{"compound": "C₂₀H₂₂CuO₄", "space_group": "P1̄", "method": "r2SCAN+rVV10", "energy above the convex hull [meV atom⁻¹]": 184, "E_coh [eV/atom]": 4.89, "ρ_calc [g cm⁻³]": 1.53}
{"compound": "LaNi2Ga", "space_group": "Pmma", "method": "DFT-r2SCAN", "average QTAIM atomic volume of La [Å3]": 22.0, "average QTAIM atomic volume of Ni [Å3]": 13.9, "average QTAIM atomic volume of Ga [Å3]": 20.9}
{"compound": "Zr₂Pd₉In intermetallic", "space_group": "I4mm", "method": "DFT-r2SCAN", "ε_2^inter(0.5 eV)": 42, "ε_2^inter(0.75 eV)": 29, "ε_2^inter(1 eV)": 26, "ε_2^inter(1.25 eV)": 29, "ε_2^inter(1.5 eV)": 21, "ε_2^inter(2 eV)": 33}
{"compound": "Sc₂PdSi₂ (scandium palladium silicide)", "space_group": "C2/m", "method": "DFT-r2SCAN", "nearest-neighbour Si–Si distance [Å]": 2.35, "d_NN(Pd–Si) [Å]": 2.41, "d_NN(Sc–Si) [Å]": 2.77}